Interstitial Mg in C (space group Fd-3m) (charge -2, no free-carrier scattering, 1e20 defects/cm³) was studied in r²SCAN + T-matrix and Boltzmann transport (remark: this method missed its lab check on dopants that give free carriers), where its average defect scattering rate of 4 THz phonons from the force-constant difference alone equals 1.5 ns⁻¹, its average defect scattering rate of 6 THz phonons from the force-constant difference alone equals 9.0 ns⁻¹, its average defect scattering rate of 8 THz phonons from the force-constant difference alone equals 37 ns⁻¹, its average defect scattering rate of 12 THz phonons from the force-constant difference alone equals 240 ns⁻¹, its average defect scattering rate of 16 THz phonons from the force-constant difference alone equals 280 ns⁻¹ and its average defect scattering rate of 24 THz phonons from the force-constant difference alone equals 220 ns⁻¹.